Computed values

| Crystal | System | Method | Remark | Result |
|---|---|---|---|---|
| fluorinated m-HfO₂(001) with 7.6 bridging F/nm² | F atom (in C5HF6O2; bonded to C, and to Hf of the surface) of reacted hexafluoroacetylacetone (enol) (split into C5HF6O2 (on Hf) and H (on O)), adsorption density 0.95 nm⁻² | r²SCAN on r²SCAN+rVV10 geometries | one of several forms of this termination; the surface is metastable, as it has a lower form; other products may be lower | Bader effective charge of fluorine in the ground state -0.67 e; Bader atomic charge q(F) in the core-hole final state, hole charge counted 0.04 e; adsorbate's uptake of Bader electrons in response to core ionisation (overstates the charge transfer) 0.09 |
| hydroxyl-covered (0001) face of alpha-Al₂O₃ bearing 15.3 bridged OH groups per square nanometre | F atom (in a molecule with no bond to the surface; bonded to Cl; accepting 2 H bonds from O; one of 2 alike) of intact adsorbed ClF3, adsorption density 0.73 nm⁻² | r²SCAN on r²SCAN+rVV10 geometries | - | Bader effective charge of fluorine in the ground state -0.53 e; initial-state F 1s CLS range over like atoms (max − min) 0.11 eV |